Within r²SCAN + T-matrix, the nitrogen monovacancy (V_N) in w-AlN (charge +1) (remark: not checked against measurements; the defect's scattering is probably a little low; a weak resonance can come from the cell's size; a lower structure may have been missed; this charge state may not be the stable one) is found to have a resonance frequency for phonon scattering of 5.2 THz. An Au-on-Si substitution (Au_Si) in 4H-SiC (4H polytype, hexagonal (h) Si site, charge -1, 2 unpaired electrons) was studied in r²SCAN + T-matrix (remark: not checked against measurements; the defect's scattering is probably a little low; a weak resonance can come from the cell's size; leaves out scattering by the defect's spin or reorientation; the force constants are rough; sensitive to a small gap between the defect's levels), where its resonance frequency for phonon scattering equals 2.2 THz. Substitutional S (S_C) in cubic diamond (C) (charge +2) was studied in HSE06 (partly with r²SCAN force constants) + T-matrix (remark: not checked against measurements; from a small supercell, whose images affect the defect strongly), where its resonance frequency for phonon scattering equals 14 THz.